| Compound | System | Theory | Remark | Result |
|---|---|---|---|---|
| clean Ru(0001) | surface Ru atom (bonded to 9 Ru, and to Br of the adsorbate; level with the adsorbate-free surface's top heavy atom; one of 9 alike) beside reacted SiBr4 (split into BrSi (on Ru) and 3 × Br (on Ru)), at a coverage of 0.99/nm² | RPBE ΔSCF on r2SCAN+rVV10 geometries | its lab check passed, but had no case like this; other products may be lower | E_B(Ru 3d5/2) (E_F = 0, calibrated to one experimental line) 279.75 eV; Ru 3d5/2 core-level shift with respect to the substrate line -0.24 eV |
| bare RuAl(110) | surface Ru atom (bonded to 6 Al and 4 Ru, and to C and Si of the adsorbate; 0.3 Å above the adsorbate-free surface's top heavy atom) beside reacted SiMe3(NHSiMe3) (split into C5H16NSi2 (on Ru) and CH3 (on Ru)), coverage 1.00 per nm² | PBEsol ΔSCF on r2SCAN+rVV10 geometries | its lab check passed, but had no case like this; its calibration, in a metal, may not carry over; other products may be lower | E_B(Ru 3d5/2) (E_F = 0, calibrated to one experimental line) 279.05 eV |